First-principles data

At the r²SCAN level, Cu2Au8Ga in C2/m, monoclinic shows an enthalpy of formation of -0.04 eV per atom.
According to r²SCAN, LaThTaN4 in I4mm, tetragonal has a n(Th 5f) per atom summed over filled states of 0.6, an occupied Th 5f band center relative to the valence band maximum of -1.97 eV, a n(Ta 5d) per atom summed over filled states of 2.6, an occupied Ta 5d band center relative to the valence band maximum of -4.01 eV, a n(N 2p) per atom summed over filled states of 4.0 and an occupied N 2p band center relative to the valence band maximum of -2.56 eV.
According to r²SCAN, Pd15CuBi4 in P4/mmm has an absorption cross section per unit volume of a small sphere in water from 400 to 700 nm of 12 μm²/μm³ and an absorption cross section per unit volume of a small sphere in water from 700 to 1350 nm of 3.4 μm²/μm³.
At the r²SCAN level, MnNi2PdPt in P21/m, monoclinic shows a DOS at E_F of 0.73 per eV per atom.
At the r²SCAN level, Hf2VGe2 in P4/mbm shows a smallest germanium–germanium separation d_min of 2.55 Å, a shortest V–Ge distance of 2.63 Å and a shortest Hf–Ge distance of 2.66 Å.
According to r2SCAN+U, KMg4Mn6O15 in Im-3m (remark: metallic, and in good metals electrons carry most of the heat) has a bulk-to-shear modulus ratio of 1.57, a speed of sound (longitudinal) of 7.51 km s⁻¹, a transverse sound velocity of 4.41 km s⁻¹, an average acoustic velocity of 4.89 km s⁻¹, a Debye temperature (Θ_D) of 656 K and a minimum phonon thermal conductivity of 1.8 W/m-K.
At the r²SCAN level, LaAsO4 in I41/amd, tetragonal shows a shortest As–O distance of 1.69 Å and a shortest La–O distance of 2.46 Å.
At the r²SCAN level, Zr3PbO in Cmcm, orthorhombic shows a DOS at E_F of 0.71 per eV per atom.